Computed values

RhAu7 in Fm-3m, Ga substituting for Au (next to 12 Au), 1 in 28
functional: DFT-PBEsol
ΔE_sub: -0.54 eV

chalcopyrite CuInTe2, Zr-for-In substitution (Zr_In), 1 of 10 replaced
functional: r2SCAN+D3(BJ)-ATM
ΔE_sub: -0.01 eV

LaVO4 in P21/c, W substituting for V, 1 in 4
functional: DFT (r2SCAN)
ΔE_sub: 2.54 eV

BaMg2P2 in I4/mmm, Si substituting for P, 1 in 18
functional: WC
remark: doubtful: it includes the strain energy of another functional's geometry
ΔE_sub: 2.30 eV

Ag6SiSO8 in I4_1/amd, Na-for-Ag substitution (Na_Ag) (5-fold site), 1 of 12 replaced
functional: SevenNet-0+D3(BJ) (machine-learned potential)
ΔE_sub: -2.68 eV

Bi2Te3-type In2Te3, Ca-for-In substitution (Ca_In), 1 of 14 replaced
functional: DFT (r2SCAN)
remark: doubtful: it includes the strain energy of another functional's geometry
ΔE_sub: -2.34 eV

BaSrPtZn in R3m, Ca substituting for Sr, 1 in 7
functional: PET-OMAD-S (machine-learned potential)
ΔE_sub: 0.03 eV

Cu2HgSiS4 in Pmn2_1, Cr-for-Si substitution (Cr_Si), 1 of 4 replaced
functional: r2SCAN+rVV10
remark: doubtful: it includes the strain energy of another functional's geometry
ΔE_sub: 0.43 eV